First-principles data

We ran PBEsol on a single Fe atom adsorbed on monolayer MoSe₂ (unreacted with the surface) (remark: the same calculation in r2SCAN+rVV10 missed its lab check) and found that its energy required to remove the adatom from the surface to vacuum as a free atom is 2.40 eV.
We ran r2SCAN+rVV10 on a single Ta adatom on bare CoSi2(111), ending in a Si-Co-Si trilayer (unreacted with the surface) (remark: this method missed its lab check) and found that its energy required to remove the adatom from the surface to vacuum as a free atom is 8.66 eV.